{"compound": "CaZnSb2", "space_group": "P4/nmm", "method": "DFT (PBEsol)", "heat of formation [eV/atom]": -0.53}
{"compound": "Ba3WO6", "space_group": "Fm-3m", "method": "r2SCAN meta-GGA", "magnetic moment [μB/atom]": 0.00}